DFT results

[r2SCAN] an As vacancy near the interface of Al2O3 on As-terminated In0.5Ga0.5As(001), 6.8 Å into the In0.5Ga0.5As from interface 1, the upper As-terminated (001) face of In0.5Ga0.5As against Al2O3, at a site bonded to 2 Ga + 2 In (remark: one site in one model; one charge is only metastable; the defect moves or rebonds away from this site; includes a wider rearrangement of the stack; not converged with the cell's size; the same calculation in HSE06 missed its lab check): thermodynamic charge-state transition energy (-2/-3) from the valence band top of In₀.₅Ga₀.₅As = 0.51 eV